Computed values

[rev-vdW-DF2] atomic Cl adsorbed on Si-terminated CoSi2(111) precovered with 4.0 (Cp) per nm², in-plane cell area 1.49 nm² (remark: the surface itself rearranges; the layer rearranges into a lower form than its reference): shortest bond from adsorbate Cl to surface Si = 2.16 Å
[rev-vdW-DF2] Cl* on Si-terminated Mo₃Si(110) with O preadsorbed at a coverage of 5.9 nm⁻², in-plane cell area 1.35 nm²: shortest bond from adsorbate Cl to surface Si = 2.10 Å
[rev-vdW-DF2] Cl_ad on the Si-terminated NiSi₂(111) slab already bearing 3.5 N(CH₃)₂ adsorbates per nm², in-plane cell area 1.15 nm²: shortest bond from adsorbate Cl to surface Si = 2.15 Å